DFT results

According to PBEsol ΔSCF on r2SCAN+rVV10 geometries, a surface Ta atom (bonded to 5 N, and to Cl of the adsorbate; 0.6 Å below the adsorbate-free surface's top heavy atom) beside the adsorbed product of the step MoO2Cl2 → MoO2Cl* + Cl* on distorted cubic TaN(100) without adsorbates (adsorbed at an areal density of 0.65/nm²) (remark: its lab check passed, but had no case like this; the thin slab distorts; the surface is metastable, as it has a lower form; the program warned about the relaxation's electronic state; the slab is probably too thin, so it may be 0.4 eV off; its calibration, in a metal, may not carry over; the product may have lower forms) has a binding energy of the Ta 4f7/2 photoemission line (zero at the Fermi level, calibrated using one measured line) of 23.96 eV.
At the r2SCAN ΔSCF on r2SCAN+rVV10 geometries level, a surface Ta atom (bonded to 10 Ta, and to W and Cl of the adsorbate; 0.1 Å below the adsorbate-free surface's top heavy atom) beside the adsorbed product of the step WCl4* → WCl3* + Cl* (earlier: WCl5 dissociates at its bond to Cl) on bare Ta(110) (coverage 0.81 per nm²) (remark: its lab check passed, but had no case like this; the product may have lower forms) shows a binding energy of the Ta 4f7/2 photoemission line (zero at the Fermi level, calibrated using one measured line) of 21.74 eV, a ΔE$_{B}$(Ta 4f7/2) relative to the substrate line of 0.18 eV, a Ta 4f7/2 XPS shift due to initial-state effects, measured from the substrate's own peak of 0.11 eV and a Ta 4f7/2 final-state shift vs. the substrate line of 0.07 eV.